amorphous In-Ga-O with In:Ga = 2:1, In atom (bonded to 5 O; to 6 O without the defect; 2.37 Å from the defect) at an O vacancy (charge +2; the missing O was bonded to 4 In; nearest metals In at 2.2 Å, In at 2.4 Å, In at 2.6 Å, In at 2.7 Å and In at 3.5 Å) | r²SCAN (remark: such values missed their lab check, which had only other elements; a learned potential made the glass) | ¹¹⁵In C_Q: 309 MHz | η (EFG): 0.34
InGaZnO$_{4}$ (amorphous, quench rate = 3 K/ps), In atom (with a share of the trapped electrons; neighbours O at 2.20, 2.27, 2.28, 2.29 and 2.41 Å; nearest metal Ga at 2.86 Å; 1.78 Å from the defect) at an O vacancy with one H 2.3 Å away (charge -1; as H on metal; the missing O was bonded to 2 In and 1 Ga; the metals nearest to the vacant site are Ga at 1.4 Å, In at 1.8 Å, In at 2.2 Å, Ga at 3.3 Å and Zn at 3.5 Å) | HSE06 on r2SCAN geometries (remark: such values missed their lab check, which had only other elements; a learned potential made the glass; metals trap two of the electrons, and in HSE06 such forms are almost never as stable as charge +1) | ¹¹⁵In C_Q: -228 MHz | η (EFG): 0.85
amorphous In-Zn-O with In:Zn = 5:1, In atom (bonded to 5 O; 2.91 Å from the defect) at interstitial H (charge -1; as a hydroxyl; nearest metals In at 2.5 Å, In at 2.6 Å, In at 2.6 Å, In at 2.8 Å and In at 2.9 Å) | HSE06 on r2SCAN geometries (remark: such values missed their lab check, which had only other elements; a learned potential made the glass; it may ionize in a larger cell; metals trap two of the electrons, and in HSE06 such forms are almost never as stable as charge +1) | ¹¹⁵In C_Q: 207 MHz
amorphous In-Ga-Zn-O (In:Ga:Zn = 2:1:1), In atom (with a share of the trapped electrons; neighbours O at 2.17, 2.18, 2.20, 2.37 and 2.37 Å; nearest metal In at 2.86 Å; 2.74 Å from the defect) at interstitial H (charge -1; as a hydroxyl; nearest metals Zn at 2.6 Å, Ga at 2.7 Å, In at 2.7 Å, In at 2.7 Å and Zn at 3.1 Å) | HSE06 on r2SCAN geometries (remark: such values missed their lab check, which had only other elements; a learned potential made the glass; it may ionize in a larger cell; metals trap two of the electrons, and in HSE06 such forms are almost never as stable as charge +1) | ¹¹⁵In C_Q: 211 MHz | η (EFG): 0.73
amorphous In-Ga-Zn-O (In:Ga:Zn = 1:4:1), In atom (bonded to 6 O; 2.52 Å from the defect) at an O vacancy (charge +2; the missing O was bonded to 1 In and 3 Ga; nearest metals Ga at 2.1 Å, Ga at 2.2 Å, Ga at 2.3 Å, In at 2.5 Å and Ga at 3.1 Å) | HSE06 on r2SCAN geometries (remark: such values missed their lab check, which had only other elements; a learned potential made the glass; includes a lasting rearrangement of the glass) | ¹¹⁵In C_Q: 202 MHz
amorphous In-Ga-O with In:Ga = 3:1, In atom (bonded to 6 O at 2.10 to 2.42 Å), non-defective cell, melt-quench realization 7 | r²SCAN (remark: such values missed their lab check, which had only other elements; a learned potential made the glass; the sign means little, as η is near 1) | ¹¹⁵In C_Q: -223 MHz | η (EFG): 0.96
amorphous In-Ga-Zn-O (In:Ga:Zn = 2:1:2), In atom (with a share of the trapped electrons; neighbours O at 2.15, 2.19, 2.20 and 2.57 Å; nearest metal In at 2.93 Å; 1.46 Å from the defect) at an O vacancy (charge 0; the missing O was bonded to 2 In and 1 Ga; nearest metals In at 1.5 Å, In at 2.0 Å, Ga at 2.1 Å, Ga at 3.2 Å and Zn at 3.4 Å) | LAK on r2SCAN geometries (remark: such values missed their lab check, which had only other elements; a learned potential made the glass; the sign means little, as η is near 1) | ¹¹⁵In C_Q: -254 MHz | η (EFG): 0.85
amorphous In-Ga-Zn-O (In:Ga:Zn = 5:1:3), In atom (bonded to 6 O; 3.45 Å from the defect) at an O vacancy holding two H (charge +2; as one H on metal and a hydroxyl; the missing O was bonded to 2 In, 1 Ga and 1 Zn; nearest metals In at 2.2 Å, Zn at 2.2 Å, In at 2.3 Å, Ga at 2.3 Å and In at 3.4 Å) | HSE06 on r2SCAN geometries (remark: such values missed their lab check, which had only other elements; a learned potential made the glass; the sign means little, as η is near 1) | ¹¹⁵In C_Q: 186 MHz
amorphous In2O3, In atom (bonded to 6 O; 2.53 Å from the defect) at an O vacancy (charge +2; the missing O was bonded to 4 In; nearest metals In at 2.4 Å, In at 2.4 Å, In at 2.4 Å, In at 2.5 Å and In at 3.1 Å) | r²SCAN (remark: such values missed their lab check, which had only other elements; a learned potential made the glass) | ¹¹⁵In C_Q: 185 MHz | η (EFG): 0.25
amorphous In-Ga-Zn oxide (In:Ga:Zn = 2:1:3), In atom (bonded to 5 O; to 6 O without the defect; 2.34 Å from the defect) at an O vacancy (charge 0; the missing O was bonded to 3 In and 1 Zn; nearest metals Zn at 1.9 Å, In at 1.9 Å, In at 2.1 Å, In at 2.3 Å and Ga at 3.3 Å) | r²SCAN (remark: such values missed their lab check, which had only other elements; a learned potential made the glass; the sign means little, as η is near 1) | ¹¹⁵In C_Q: -119 MHz | η (EFG): 0.92
amorphous In-Ga oxide (In:Ga = 1:1), In atom (bonded to 5 O at 2.08 to 2.18 Å), defect-free, quenched sample 5 | r²SCAN (remark: such values missed their lab check, which had only other elements; a learned potential made the glass) | ¹¹⁵In C_Q: -183 MHz | η (EFG): 0.74
amorphous In-Ga-Zn-O (In:Ga:Zn = 1:2:1), In atom (bonded to 5 O; 3.32 Å from the defect) at an O vacancy (charge +2; the missing O was bonded to 2 In, 1 Ga and 1 Zn; nearest metals In at 2.3 Å, In at 2.5 Å, Ga at 2.5 Å, Zn at 2.5 Å and In at 3.3 Å) | r²SCAN (remark: such values missed their lab check, which had only other elements; a learned potential made the glass) | ¹¹⁵In C_Q: -118 MHz | η (EFG): 0.36
amorphous In-Ga-Zn-O (In:Ga:Zn = 2:3:1), In atom (bonded to 5 O; 3.94 Å from the defect) at interstitial H (charge +1; as a hydroxyl; nearest metals Ga at 2.5 Å, Zn at 2.6 Å, Zn at 2.8 Å, In at 2.9 Å and In at 2.9 Å) | HSE06 on r2SCAN geometries (remark: such values missed their lab check, which had only other elements; a learned potential made the glass) | ¹¹⁵In C_Q: 229 MHz
amorphous In-Ga-Zn-O (In:Ga:Zn = 4:1:1), In atom (bonded to 5 O; 3.92 Å from the defect) at an O vacancy with one H 4.0 Å away (charge -1; as H on metal; the missing O was bonded to 4 In; the metals nearest to the vacant site are In at 1.7 Å, In at 1.9 Å, In at 2.0 Å, Zn at 3.7 Å and Ga at 3.8 Å) | LAK on r2SCAN geometries (remark: such values missed their lab check, which had only other elements; a learned potential made the glass; metals trap two of the electrons, and in HSE06 such forms are almost never as stable as charge +1) | ¹¹⁵In C_Q: -147 MHz
amorphous In-Ga-Zn-O (In:Ga:Zn = 3:1:1), In atom (bonded to 5 O; 2.72 Å from the defect) at interstitial H (charge -1; as a hydroxyl; nearest metals In at 2.3 Å, Zn at 2.3 Å, Zn at 2.6 Å, In at 2.7 Å and In at 2.8 Å) | r²SCAN (remark: such values missed their lab check, which had only other elements; a learned potential made the glass; it may ionize in a larger cell; metals trap two of the electrons, and in HSE06 such forms are almost never as stable as charge +1; the sign means little, as η is near 1) | ¹¹⁵In C_Q: 218 MHz | η (EFG): 0.94
amorphous In-Zn-O with In:Zn = 2:1, In atom (bonded to 6 O; 3.61 Å from the defect) at an O vacancy holding one H (charge +1; as H on metal; the missing O was bonded to 3 In and 1 Zn; nearest metals In at 2.1 Å, Zn at 2.4 Å, In at 2.6 Å, In at 2.7 Å and In at 3.0 Å) | r²SCAN (remark: such values missed their lab check, which had only other elements; a learned potential made the glass; includes a lasting rearrangement of the glass) | ¹¹⁵In C_Q: -182 MHz | η (EFG): 0.21